LiCuMn2O4 [P-1], -1.2% equibiaxial strain in (001) | PBE | length of lattice vector a 3.195 angstrom | unit-cell edge length b 5.171 angstrom | lattice constant c 5.851 angstrom | density 4.316 g/cc | average distance from each atom to its closest neighbor 1.845 angstrom | shortest Cu–neighbor distance in the first coordination shell 1.820 angstrom
Ba2ZrTiO6 [P4/mmm], +3% uniaxial strain along [110] | r²SCAN | length of lattice vector a 4.168 angstrom | lattice constant c 8.118 angstrom | density 6.005 g/cc | average distance from each atom to its closest neighbor 2.192 angstrom | shortest Zr–neighbor distance in the first coordination shell 2.084 angstrom | first-shell Zr bond distance (max.) 2.126 angstrom
K2Si4O9 [P-1], -2.4% axial strain in the [100] direction | PBEsol | length of lattice vector a 4.849 angstrom | unit-cell edge length b 8.456 angstrom | lattice constant c 12.24 angstrom | density 2.355 g/cc | average distance from each atom to its closest neighbor 1.746 angstrom | shortest K–neighbor distance in the first coordination shell 2.635 angstrom; vs measured: unstrained K2Si4O9 (phase not stated): density = 2.335 g/cm³
In3GaO6 [R3] | PBE | length of lattice vector a 5.450 angstrom | lattice constant c 14.43 angstrom | density 6.847 g/cc | average distance from each atom to its closest neighbor 2.074 angstrom
tetragonal PbTiO3 [P4mm] | PBEsol | length of lattice vector a 3.875 angstrom | lattice constant c 4.190 angstrom | density 7.997 g/cc | average distance from each atom to its closest neighbor 1.999 angstrom; vs measured: a = 3.904, c = 4.151 Å (tetragonal), density = 7.9 g/cm³ (single crystal)
H4GaNF4 [I4/mcm] | PBE+D3(BJ) | length of lattice vector a 5.321 angstrom | lattice constant c 12.82 angstrom | density 2.996 g/cc | average distance from each atom to its closest neighbor 1.463 angstrom
ordered Cu2Sb0.25As0.75 [Amm2], -0.5% equibiaxial strain in (010) | r²SCAN | length of lattice vector a 3.802 angstrom | unit-cell edge length b 7.737 angstrom | lattice constant c 11.81 angstrom | density 8.169 g/cc | average distance from each atom to its closest neighbor 2.480 angstrom | shortest Cu–neighbor distance in the first coordination shell 2.446 angstrom
Sn2SSe3 [P-3m1], +1% biaxial strain in the (0001) plane | r2SCAN+D3(BJ) | length of lattice vector a 3.823 angstrom | lattice constant c 24.38 angstrom | density 5.450 g/cc | average distance from each atom to its closest neighbor 2.680 angstrom | shortest S–neighbor distance in the first coordination shell 2.620 angstrom | first-shell S bond distance (max.) 2.620 angstrom